Calculated properties

1. MoSi2 (I4/mmm), interstitial chromium (Cr_i) diffusion: r²SCAN (remark: not checked against measurements) in-plane migration barrier, (001) plane 1.04 eV, activation energy for migration in three dimensions 1.65 eV
2. Ni2Al3 (P-3m1), yttrium diffusion via vacancies, Ni-site substitutional–vacancy pair, vacancy also on the Ni site: r²SCAN (remark: not checked against measurements; activation energies built on it missed their lab check) in-plane migration barrier, (001) plane 3.35 eV, upper bound on the migration barrier for three-dimensional diffusion 3.60 eV, maximum saddle-point energy of the dopant-moving jumps, with the lowest dopant–vacancy pair as zero 3.35 eV
3. RuTi (Pm-3m), beryllium diffusion via vacancies, Ti-site substitutional–vacancy pair, vacancy also on the Ti site: PBEsol on r2SCAN geometries (remark: not checked against measurements; an upper bound; activation energies built on it missed their lab check) activation energy for migration in three dimensions 2.75 eV, maximum saddle-point energy of the dopant-moving jumps, with the lowest dopant–vacancy pair as zero 1.42 eV
4. NbSi2 (P6222), cobalt diffusion via vacancies, Si-site substitutional–vacancy pair, vacancy also on the Si site: r²SCAN (remark: not checked against measurements; activation energies built on it missed their lab check) diffusion barrier along [001] 0.84 eV, upper bound on the migration barrier for three-dimensional diffusion 1.25 eV, maximum saddle-point energy of the dopant-moving jumps, with the lowest dopant–vacancy pair as zero 0.84 eV
5. Ni (Fm-3m), Ti migration by the vacancy mechanism, path: the lowest for long-range travel, on Ni's site, paired with a vacancy of Ni: PBEsol activation energy for migration 1.20 eV
6. Ti (P63/mmc), interstitial iron (Fe_i) diffusion: RPBE on r2SCAN geometries (remark: not checked against measurements; activation energies built on it missed their lab check) diffusion barrier along [001] 0.12 eV, upper bound on the migration barrier for three-dimensional diffusion 0.34 eV
7. ZrB2 (P6/mmm), rhodium diffusion via vacancies, Zr-site substitutional–vacancy pair, vacancy also on the Zr site: PBEsol on r2SCAN geometries (remark: not checked against measurements; activation energies built on it missed their lab check) in-plane migration barrier, (001) plane 4.88 eV, maximum saddle-point energy of the dopant-moving jumps, with the lowest dopant–vacancy pair as zero 2.67 eV
8. diffusion of the pair of substitutional Al and a vacancy on Si sites along the coincidence interface of tetragonal MoSi2(110) with Ti-terminated TiN(111), domain-matched at 4:9 surface unit cells, 0.1° twist, TiN carrying strains of 0.9% and 0.6%: RPBE (remark: the same calculation in r2SCAN missed its lab check; an idealized interface) migration energy barrier in the [-111] direction 1.90 eV, Em (in-plane, ⊥ [-111]) 1.90 eV, excess migration barrier over bulk for the easiest direction 1.34 eV, migration barrier in the easiest direction minus the bulk's, plus the segregation energy 0.61 eV
9. TiB2 (P6/mmm), interstitial magnesium (Mg_i) diffusion: r²SCAN (remark: not checked against measurements) in-plane migration barrier, (001) plane 0.62 eV, activation energy for migration in three dimensions 1.53 eV, energy cost of the true interstitial over the most stable form, where it replaces a host atom on its site 0.13 eV, activation energy for migration as a true interstitial, with no stop on a host atom's site 0.49 eV
10. theta-Al2O3, interstitial zinc (Zn_i) diffusion, path: the lowest for long-range travel along one line, charge 0: HSE06 (remark: not checked against measurements) activation energy for migration 0.47 eV
11. ZrSi2 (Cmcm), interstitial indium (In_i) diffusion, c < a < b setting: optB86b-vdW on r2SCAN geometries (remark: not checked against measurements) in-plane migration barrier, (010) plane 1.73 eV, activation energy for migration in three dimensions 2.14 eV, solution energy at the highest saddle point, relative to bulk In 5.64 eV
12. OsAl (Pm-3m), tin diffusion via vacancies, Al-site substitutional–vacancy pair, vacancy also on the Al site: PBEsol on r2SCAN geometries (remark: not checked against measurements; an upper bound; activation energies built on it missed their lab check) activation energy for migration in three dimensions 4.12 eV, maximum saddle-point energy of the dopant-moving jumps, with the lowest dopant–vacancy pair as zero 3.68 eV
13. Ag (Fm-3m), Co migration by the vacancy mechanism, on Ag's site, paired with a vacancy of Ag: RPBE on r2SCAN geometries (remark: not checked against measurements) activation energy for migration in three dimensions 0.65 eV, maximum saddle-point energy of the dopant-moving jumps, with the lowest dopant–vacancy pair as zero 0.65 eV, vacancy–solute binding energy, positive for attraction 0.01 eV
14. MoN (Pnma), gallium diffusion via vacancies, substituting for Mo, with an Mo vacancy partner, cell setting b < c < a: PBEsol on r2SCAN geometries (remark: not checked against measurements; the perfect host can distort, which makes this less sure; a structure wasn't relaxed in its final electronic state; activation energies built on it missed their lab check) in-plane migration barrier, (100) plane 3.49 eV, upper bound on the migration barrier for three-dimensional diffusion 3.74 eV, maximum saddle-point energy of the dopant-moving jumps, with the lowest dopant–vacancy pair as zero 1.06 eV
15. HfSiO4 (I41/amd), As migration by the interstitial mechanism, path: the lowest for long-range travel, charge +3: r²SCAN (remark: not checked against measurements) activation energy for migration 1.48 eV
16. bixbyite Sc2O3, Va_Sc-mediated Ca_Sc diffusion, path: the lowest for long-range travel, charge -4: PBEsol (remark: the pair may not be bound; not checked against measurements) activation energy for migration 2.37 eV
17. HfN (Fm-3m), vanadium diffusion via vacancies, Hf-site substitutional–vacancy pair, vacancy also on the Hf site: optB86b-vdW on r2SCAN geometries (remark: not checked against measurements; activation energies built on it missed their lab check) activation energy for migration in three dimensions 3.77 eV, maximum saddle-point energy of the dopant-moving jumps, with the lowest dopant–vacancy pair as zero 3.25 eV
18. TiSi2 (Cmcm), Sn migration by the interstitial mechanism, axes a < c < b: RPBE on r2SCAN geometries (remark: not checked against measurements) diffusion barrier along [001] 2.02 eV, in-plane migration barrier, (010) plane 2.02 eV, activation energy for migration in three dimensions 2.97 eV, solution energy at the highest saddle point, relative to bulk Sn 7.66 eV
19. PtAl2 (Fm-3m), gallium diffusion via vacancies, Al-site substitutional–vacancy pair, vacancy also on the Al site: r²SCAN (remark: not checked against measurements; activation energies built on it missed their lab check) activation energy for migration in three dimensions 1.05 eV, maximum saddle-point energy of the dopant-moving jumps, with the lowest dopant–vacancy pair as zero 0.94 eV
20. NbC (Fm-3m), antimony diffusion via vacancies, Nb-site substitutional–vacancy pair, vacancy also on the Nb site: r²SCAN (remark: not checked against measurements; activation energies built on it missed their lab check) activation energy for migration in three dimensions 4.73 eV, maximum saddle-point energy of the dopant-moving jumps, with the lowest dopant–vacancy pair as zero 2.40 eV
21. NbB2 (P6/mmm), Ge migration by the vacancy mechanism, on Nb's site, paired with a vacancy of Nb: PBEsol on r2SCAN geometries (remark: not checked against measurements; an upper bound; activation energies built on it missed their lab check) in-plane migration barrier, (001) plane 4.66 eV, upper bound on the migration barrier for three-dimensional diffusion 7.47 eV, maximum saddle-point energy of the dopant-moving jumps, with the lowest dopant–vacancy pair as zero 0.64 eV
22. rhombohedral LaAlO3 (R-3c), Va_O-mediated S_O diffusion, path: the lowest for long-range travel, charge +2: r²SCAN (remark: an unconfirmed saddle; not checked against measurements) activation energy for migration 1.25 eV
23. RuSi (Pm-3m), Ge migration by the vacancy mechanism, on Ru's site, paired with a vacancy of Ru: r²SCAN (remark: not checked against measurements; an upper bound; activation energies built on it missed their lab check) activation energy for migration in three dimensions 3.04 eV, maximum saddle-point energy of the dopant-moving jumps, with the lowest dopant–vacancy pair as zero 0.68 eV
24. diffusion of the pair of substitutional Cl and a vacancy on Cu sites along the (101)[010] symmetric tilt grain boundary in θ-CuAl2: RPBE (remark: not checked against measurements; the defect's lowest form includes an antisite, and might come apart; a path might leave an antisite behind; a lower structure of the clean boundary exists; a lower path may exist) migration energy barrier in the [010] direction 2.13 eV, migration energy barrier in the [-101] direction 2.13 eV, excess migration barrier over bulk for the easiest direction 0.96 eV, migration barrier in the easiest direction minus the bulk's, plus the segregation energy -0.22 eV